At the rev-vdW-DF2 level, the band of the rock of CH2 bonded to C and N (mixed with the rock of CH3 bonded to C; 4 modes per cell) at the reacting site after the step Hf(NEtMe)4 → Hf(NEtMe)3* + NEtMe* on bare p(2x2) Si(100) slab with buckled Si–Si dimers (slab model with a cell area of 1.2 nm²) (remark: not checked against measurements; the product may have lower forms) shows an IR intensity per cell from the dynamic dipole normal to the surface of 1.7 km/mol.
At the rev-vdW-DF2 level, the band of the Hf-N stretch of N bonded to two C and Hf (mixed with the rock of CH3 bonded to N; one mode per cell) at the reacting site before the step O-Hf(C5H5)(NMe2)2* → O-HfH(C5H5)(NMe2)* + MeN=CH2 (earlier: HfCp(NMe2)3 binds at O-H and loses NMe2 as HNMe2) on SiO₂(101) (α-cristobalite, 4.9 single silanols/nm²) (slab model with a cell area of 1.6 nm²) (remark: not checked against measurements) shows an IR intensity per cell from the dynamic dipole normal to the surface of 0.2 km/mol.